Simulation summary

cobalt(II) orthosilicate (Co₂SiO₄) in #227 | rSCAN (remark: doubtful: it includes the strain energy of another functional's geometry) | formation energy per atom: -1.92 eV per atom [experiment: Co2SiO4 (Pnma): formation enthalpy = -2.19 eV/atom (single crystal, 298 K)]
Cd₅SSe₂Te₂ in #160 | r2SCAN+D3(BJ) | formation energy per atom: -0.64 eV per atom